Calculated properties

GGA-PBEsol gives substitutional Ga on the Zn site (Ga(Zn)) in Cs2ZnPo2 [C2/c, No. 15] (1/6 substitution) (remark: doubtful: the moment doesn't fit the electron count, so bands are partly filled on this k-mesh) a total spin moment ms of the cell of 0.894 μB and a maximum local spin moment of 0.154 μB. MEAM (force field) gives WNi8 intermetallic [I4/mmm, No. 139] an elastic modulus C44 of 141.6 GPa, a Poisson's ratio (Hill) of 0.315, a longitudinal wave speed cL in a polycrystal of 5.854 km/s, a polycrystalline transverse sound velocity of 3.045 km/s and a Debye temperature from elastic wave velocities of 451.6 K. r2SCAN+SOC gives substitutional Hf on the Zr site (Hf(Zr)) in ordered Zr0.5Ti0.5MoC2 [P-1, No. 2] (1/4 substitution) a mean density of states in a window of roughly ±0.4 eV centred on EF of 0.325 states/eV per atom. HSE predicts that Pd2ZnIn2 intermetallic [P4/mbm, No. 127] (remark: doubtful: it includes the strain energy of another functional's geometry) has a heat of formation of -0.59 eV atom⁻¹.